* Mg₂LiGe in Fm3̄m, #225: r2SCAN volume 18.6 Å³/atom
* ZnMgSrTe in F4̄3m, #216: r2SCAN+rVV10, for the best-conducting or the mean polarisation energy of the lowest plasmon for the best-conducting or the mean polarisation 11.88 eV
* Ga₂IrRh in Fm3̄m, #225: phonons alone in PBEsol, at 300 K mean free path of electrons at 300 K 13.9 nm
* AgScS2 in P3121: r2SCAN density 4.56 g/cm³, energy above competing phases -7 meV/atom, cohesive energy 4.63 eV/atom